Formula; System; Method; Remark; Conversion reaction energy [eV]
uncovered (110) surface of GeO₂ in the rutile structure; reaction Ge* + 2 Al(CH3)3(g) → [2 Al in Ge's place, with 2 CH3 adsorbed]* + Ge(CH3)4(g) at a top Ge atom (originally bonded to 5 O), A = 1.43 nm² per surface cell; ωB97M-V//r²SCAN+rVV10; "not checked against measurements; a state may be metastable; sensitive to the slab's thickness"; -8.83